a shorted capacitor of wurtzite Al0.67Sc0.33N (0001) between N-ended TiN(111) electrodes, 8 cation planes thick, ordered alloy with zigzag chains of the rarer cation, rock-salt TiN strained to fit the film, abrupt single-domain model, at the interface that the polarization points away from by r2SCAN+rVV10 (remark: not checked against measurements; the electrode is strained by up to 5.6%) -> contact density N/A for N(film)–N(electrode) pairs 7.2 per nm², min. N–N contact length, film to electrode 1.44 Å, average nitrogen–nitrogen contact distance between the film and the electrode 1.44 Å, areal number density of film Sc to electrode N contacts 3.6 per nm², minimum d(Sc–N) across the interface (film Sc, electrode N) 2.15 Å, mean contact distance between the film's scandium and the electrode's nitrogen atoms 2.15 Å